First-principles data

rSCAN run on Mg₂CdY₃PtCu₂ in Amm2 (remark: doubtful: it includes the strain energy of another functional's geometry) finished: mixing energy relative to Mg₃Y₃PtCu₂ and Cd₃Y₃PtCu₂ in the P6̄2m structure = -8.562 meV atom⁻¹